Within r2SCAN, yttrium platinum borocarbide (YPt2B2C) [No. 139] is found to have a frequency shift per unit pressure of the highest Gamma-point phonon of 6.76 cm⁻¹ per GPa, a mode Grüneisen parameter of the highest-frequency zone-center phonon of 1.08, a pressure coefficient of the highest-frequency Raman mode of 5.00 cm⁻¹ per GPa, a smallest zone-centre mode Grüneisen parameter γ_i (ω > 50 cm⁻¹) of 0.81 and a hydrostatic bulk modulus of 217 GPa.
Within r2SCAN, CsTa(BO3)2 [No. 166] is found to have a frequency shift per unit pressure of the highest Gamma-point phonon of 6.93 cm⁻¹ per GPa, a mode Grüneisen parameter of the highest-frequency zone-center phonon of 0.21, a pressure coefficient of the highest-frequency Raman mode of 6.93 cm⁻¹ per GPa, a smallest zone-centre mode Grüneisen parameter γ_i (ω > 50 cm⁻¹) of -0.14, a hydrostatic bulk modulus of 37 GPa and a highest zone-centre vibrational wavenumber excluding the longitudinal-optical (LO) shift of 1232 cm^-1.